{"formula": "LaCu2InO4", "sg": "No. 12", "case": "(001) plane strained biaxially by -1%", "xc": "DFT-PBE", "lattice constant a [Å]": 11.57, "lattice constant b [Å]": 3.607, "lattice constant c [Å]": 6.309, "density [g/cm³]": 5.683, "mean distance to the nearest neighbour [Å]": 1.940, "shortest distance from In to its first shell of neighbours [Å]": 2.200}
{"formula": "ordered Mg0.5Zn0.5Se", "sg": "No. 160", "case": "0.5 GPa", "xc": "DFT-PBEsol", "lattice constant a [Å]": 4.073, "lattice constant c [Å]": 20.08, "density [g/cm³]": 4.276, "mean distance to the nearest neighbour [Å]": 2.467, "mean distance from the Se site to its 4 nearest neighbours [Å]": 2.500}
{"formula": "W4Mo3N7", "sg": "No. 187", "case": "(11-20) plane strained biaxially by -2.4%", "xc": "DFT-r2SCAN", "lattice constant a [Å]": 2.823, "lattice constant c [Å]": 19.70, "density [g/cm³]": 13.42, "mean distance to the nearest neighbour [Å]": 2.134, "shortest distance from Mo to its first shell of neighbours [Å]": 2.170, "longest distance from Mo to its first shell of neighbours [Å]": 2.207}
{"formula": "Ta5Nb", "sg": "P2/m", "case": "+0.5% biaxial strain in the (001) plane", "xc": "DFT-r2SCAN", "lattice constant a [Å]": 2.879, "lattice constant b [Å]": 4.702, "lattice constant c [Å]": 8.059, "density [g/cm³]": 15.19, "mean distance to the nearest neighbour [Å]": 2.841, "shortest distance from Nb to its first shell of neighbours [Å]": 2.843}
{"formula": "WC-type MoP", "case": "(0001) plane strained biaxially by +3.6%", "xc": "DFT-PBE", "lattice constant a [Å]": 3.356, "lattice constant c [Å]": 3.126, "density [g/cm³]": 6.912, "mean distance to the nearest neighbour [Å]": 2.490, "shortest distance from P to its first shell of neighbours [Å]": 2.490, "longest distance from P to its first shell of neighbours [Å]": 2.490, "lab value": "unstrained MoP (P-6m2): density 7.34 g/cm³; unstrained MoP (hP2, P-6m2): a = 3.23 Å"}
{"formula": "Ni7Si4", "sg": "No. 187", "case": "(0001) plane strained biaxially by +1%", "xc": "DFT-PBEsol", "lattice constant a [Å]": 3.860, "lattice constant c [Å]": 9.641, "density [g/cm³]": 6.985, "mean distance to the nearest neighbour [Å]": 2.296, "shortest distance from Si to its first shell of neighbours [Å]": 2.228, "longest distance from Si to its first shell of neighbours [Å]": 2.541}
{"formula": "wolframite-type ScNbO4", "xc": "DFT-r2SCAN", "lattice constant a [Å]": 4.828, "lattice constant b [Å]": 5.695, "lattice constant c [Å]": 5.101, "density [g/cm³]": 4.781, "mean distance to the nearest neighbour [Å]": 1.944, "β of the conventional cell [°]": 91.13}
{"formula": "Fe2CoNi", "sg": "Pmmm", "case": "+0.5% uniaxial strain along [010]", "xc": "DFT-PBEsol", "lattice constant a [Å]": 2.479, "lattice constant b [Å]": 3.515, "lattice constant c [Å]": 4.996, "density [g/cm³]": 8.747, "mean distance to the nearest neighbour [Å]": 2.479, "shortest distance from Co to its first shell of neighbours [Å]": 2.479}
{"formula": "Ag2Cu3NiSn2", "sg": "No. 6", "case": "uniaxial [010] strain of -4.5%", "xc": "DFT-PBE", "lattice constant a [Å]": 5.706, "lattice constant b [Å]": 4.241, "lattice constant c [Å]": 5.941, "density [g/cm³]": 9.094, "mean distance to the nearest neighbour [Å]": 2.645, "shortest distance from Ni to its first shell of neighbours [Å]": 2.619}
{"formula": "AlBN2", "sg": "P-6m2", "case": "at 4 GPa", "xc": "PBE+D3(BJ)", "lattice constant a [Å]": 2.854, "lattice constant c [Å]": 6.197, "density [g/cm³]": 2.500, "mean distance to the nearest neighbour [Å]": 1.648, "shortest distance from Al to its first shell of neighbours [Å]": 1.648, "longest distance from Al to its first shell of neighbours [Å]": 1.648}
{"formula": "BaSrGa4Te8", "sg": "C2", "case": "+1.5% uniaxial strain along [001]", "xc": "DFT-PBEsol", "lattice constant a [Å]": 10.62, "lattice constant b [Å]": 8.239, "lattice constant c [Å]": 10.78, "density [g/cm³]": 5.511, "mean distance to the nearest neighbour [Å]": 2.760, "shortest distance from Ga to its first shell of neighbours [Å]": 2.642}
{"formula": "Se", "sg": "No. 152", "xc": "PBE+D3(BJ)", "lattice constant a [Å]": 4.059, "lattice constant c [Å]": 5.136, "density [g/cm³]": 5.367, "mean distance to the nearest neighbour [Å]": 2.445, "shortest distance from Se to its first shell of neighbours [Å]": 2.445, "longest distance from Se to its first shell of neighbours [Å]": 2.445, "lab value": "a = 4.364, c = 4.959 Å (trigonal A8, 298 K), density 4.8 g/cm³ (grey, 298 K)"}